DFT results

Ge2WF8 (P-1) by r2SCAN+U+rVV10 → 2p-projected electron count per F site in the occupied bands 5.6, F 2p-band center vs. VBM (occupied states) -5.24 eV